First-principles data

Formula; Symmetry; System; Theory; Remark; Result
Sn3S4Se2; P3m1; -; LDA; -; "calculated widest gap in the density of states around E_F 0.705 eV; calculated E_gap (HOMO-LUMO) 0.705 eV"
CaNi₄O₈; R3̄m; nickel-site iron (FeNi) (site 1 of 2), sublattice concentration 1/8; HSE06; -; "M_tot per cell 2 μ_B; max. atomic spin moment m_s 1.701 μ_B"
GaIn₅Sb₆; P2; neutral indium vacancy (VIn) (site 1 of 3), pure-element reservoirs, 24-atom supercell; optPBE-vdW; -; E_form 2.10 eV
Ag₂Na₂Se₄Th; C2/m; (001) surface, 20.8 Å slab; r2SCAN+SOC; doubtful: it includes the strain energy of another functional's geometry; surface energy 0.20 J/m²
Ba₃Mg₂; P4/mmm; (101) surface, 4.2 Å slab; HSE03; -; workfunction 2.55 eV
Hf5ZrCo4; P4/mmm; (110) surface, 8.9 Å film; PET-OMat-S (machine-learned potential); -; surface energy 1.46 J/m²
S₅V₃; P1; neutral sulfur vacancy (Vac_S) (site 1 of 10), 32 atoms/cell; PBEsol; -; "N(E) within ~0.4 eV of E_F 0.488 states/eV per atom; spin polarization around the Fermi energy 8.55 %; M_tot per cell 1.039 μ_B; max. atomic spin moment m_s 1.037 μ_B"
BaAgBiSe3; P21/m; (010) surface, 8.5 Å film; WC; -; calculated smallest direct gap 1.460 eV
TaNb2Ge2; P4/mbm; In substituting for Ge, 1 in 12; HSE06; -; energy of substitution 1.71 eV
Ga₆Sn; P4/nbm; (101) surface, 9.4 Å slab; r2SCAN; -; workfunction 4.29 eV
Mo₃V₅; P4/mmm; -; MACE-MPA-0 (machine-learned potential); -; atomic volume 14.3 Å³/atom
AgW₄; I4/m; silver-site palladium (PdAg), sublattice concentration 1/5; HSE06; -; energy of substitution -1.42 eV
CdSnTe₄Zn₂; I4̄; (100) surface, 13.0 Å slab; PBEsol; doubtful: the cells may differ in a second way, such as a distortion that only some of them made, so their differences needn't come from the stated change; ionisation energy 4.91 eV
As₃LaSb₃Y₅; Cm; -; PET-OMAD-S (machine-learned potential); -; K_0 65 GPa
AgGa₃Sr₂; Fmmm; gallium-site zinc (ZnGa) (site 1 of 2), sublattice concentration 1/18; HSE06; -; N(E) within ~0.4 eV of E_F 0.473 states/eV per atom
RbScTe₂; P6₃/mmc; neutral interstitial rubidium (Rbᵢ), pure-element reservoirs, 32-atom supercell; LDA; doubtful: it includes the strain energy of another functional's geometry; E_form 0.74 eV
L21 InPd₂Sc; -; -; optB88-vdW; -; N(E) within ~0.4 eV of E_F 0.543 states/eV per atom
AsCu₃S₄; I4̄2m; sulfur-site nitrogen (NS), sublattice concentration 1/16; MACE-MPA-0 (machine-learned potential); -; energy of substitution 1.67 eV
AuGa₄Ge₃Sr₂; P4̄m2; gold-site cadmium (CdAu), sublattice concentration 1/4; optPBE-vdW; doubtful: it includes the strain energy of another functional's geometry; energy of substitution 0.82 eV
Ag₄Ti; C2/m; titanium-site tungsten (WTi), sublattice concentration 1/6; optB88-vdW; -; N(E) within ~0.4 eV of E_F 0.845 states/eV per atom
magnesium wolframate; C2/c; sheet, 1 ML; rev-vdW-DF2; -; electron affinity χ 4.53 eV
MoTi₅; P1̄; -; optPBE-vdW; doubtful: it includes the strain energy of another functional's geometry; formation energy per atom -0.03 eV/atom
H₃Lu₃SeTe₂; R32; -; PBEsol; -; calculated band gap 1.30 eV
Cu₂HgS₃SeSi; Cm; (010) surface, 3.9 Å slab; r2SCAN+D3(BJ); -; calculated band gap 1.12 eV